Simulation summary

dissociation of adsorbed Co(CH3N(CH3)CH2CHN(CH3)CH3) into adsorbed Co and adsorbed CH3N(CH3)CH2CHN(CH3)CH3 on Al/Co-terminated CoAl(110) by rev-vdW-DF2 (remark: this method missed its lab check) => barrier height from the adsorbed reactant to the transition state 1.32 eV
electron-induced dipolar dissociation of gaseous BH2(CF3) into H⁻ and BH(CF3)⁺ by r2SCAN-D4//ωB97X-D3(BJ) (remark: not checked against measurements) => Eth (thermochemical, 0 K) 12.70 eV
amorphous SiO2 with 4.1 OH per nm², C atom (in a molecule with no bond to the surface; bonded to 3 H and C; 3.2 Å above the adsorbate-free surface's top heavy atom; one of 2 alike) of intact adsorbed GaEt3, coverage 0.69 per nm² by r2SCAN ΔSCF on r2SCAN+rVV10 geometries (remark: its lab check passed, but had no case like this; one small patch, and a learned potential made the glass; the surface is metastable, as it has a lower form) => binding energy Eb of the carbon 1s level with respect to the vacuum level of the surface without adsorbates (calibrated to one measured line) 289.28 eV
formation of SO2(OH)⁻ and F from the weakly bound fragment complex FSO3H⁻ in the gas phase, parent molecule: fluorosulfonic acid by ωB97M-V//ωB97X-D3(BJ) (remark: not checked against measurements) => D(0 K) 3.38 eV